Calculated properties

Crystal	Case	Method	Remark	Passivation energy E_pass vs. F2 molecules at EF = Ev + Eg/2 of 4H-SiC (exothermic if negative) [eV]	Energy of passivation by HF with release of 1/2 H2 (exothermic if negative), Fermi level at mid-gap of 4H-SiC [eV]
near-interface V_O–F complex for SiO2 on polar-face 4H-SiC	2.6 Å into a-SiO2 from interface 1 (a-SiO2 on Si-face (0001) 4H-SiC)	HISS	one site in one model; not checked against measurements	-4.58	-1.54